First-principles data

crystal; symmetry; case; theory; lowest optical phonon at the zone centre (negative if imaginary) [cm⁻¹]
Ga6O; R-3m; -; MACE-MPA-0 (machine-learned potential); 63.57
Al1 V1; P-6m2, hexagonal; +3% equibiaxial strain in (0001); PBEsol; 203.4
C2 Ta1 Zr1; R-3m, rhombohedral; -; PBEsol; 152.8
Al2 Hf1 O6 Pb1; P4/mmm, tetragonal; -; PBEsol; -221.3